{"formula": "MgAl3", "sg": "P63/mmc", "xc": "r2SCAN meta-GGA", "interband imaginary permittivity ε″ at 0.5 eV": 170, "interband imaginary permittivity ε″ at 0.75 eV": 105, "interband imaginary permittivity ε″ at 1 eV": 103, "interband imaginary permittivity ε″ at 1.25 eV": 74, "interband imaginary permittivity ε″ at 1.5 eV": 59, "interband imaginary permittivity ε″ at 2 eV": 22}
{"formula": "Mg6InGa2", "sg": "Immm, orthorhombic", "xc": "r2SCAN meta-GGA", "hyperbolic window width [eV]": 0.00, "avg. Im ε_inter for λ from 800 to 2500 nm": 64}